Computed values

We ran r²SCAN on AgCu4NiSn2 (space group Pmm2, no. 25) (uniaxial strain ∥ [010]: -2%) and found that its unit cell dimension a is 4.362 Å, its cell length b is 5.493 Å, its unit-cell parameter c is 4.844 Å, its volumetric mass density is 9.415 g/cm³, its ⟨dNN⟩ is 2.597 Å and its minimum first-shell distance around Ag is 2.677 Å. We ran HSE06+D3(BJ) on C16H8Se3 (space group P2_12_12_1, no. 19) and found that its calculated band gap is 3.31 eV. We ran LDA on CuAl3As2S2 (space group P-4m2, no. 115) and found that its calculated minimum vertical band gap is 1.206 eV. We ran SOGGA on wurtzite-stannite Ag2HgSnSe4 (uniaxial strain ∥ [010]: +3%, transverse dimensions constant) and found that its calculated band gap is 0.00 eV. We ran SOGGA on mitrofanovite Pt3Te4 (space group R-3m) (at 2 GPa) and found that its near-Fermi-level density of states (DOS, window half-width ≈ 0.2 eV) is 0.310 states/eV per atom. We ran LDA (VWN) on IrAg7 (space group Fm-3m, no. 225) (at 9 GPa) and found that its near-Fermi-level density of states (DOS, window half-width ≈ 0.2 eV) is 0.413 states/eV per atom. We ran r²SCAN on Zn2V2O7 (space group C2/c, no. 15) and found that its net spin moment is 0.00 μ_B/atom. We ran GLLB-SC on R-Nb2O5 (space group C2/m) and found that its conduction-band effective mass is 0.77 m0. Measurements on Nb2O5 (α) find an electron mass of 4 m_e (oxygen-deficient, n-type, Seebeck effect). When MnH2 (space group I4/mmm) is calculated with PBEsol+SOC (remark: not the ground state), the net spin moment is 0.00 μ_B/atom. We ran r²SCAN on BaZnO2 (space group P3_121, no. 152) (uniaxial strain ∥ [0001]: +2%, transverse dimensions constant) and found that its reciprocal of the direction-averaged inverse hole effective mass is 1.895 m0, its strain energy is 2.488 meV atom⁻¹ and its applied uniaxial stress (σ > 0 for tension) is 2.584 GPa. When Ni3CuAl4 (space group Pmmm, no. 47) is calculated with r²SCAN, the calculated band gap is 0.00 eV. We ran GGA-PBEsol on Pu2Pt2Pb (space group P4/mbm, no. 127) and found that its formation energy is -0.77 eV/atom.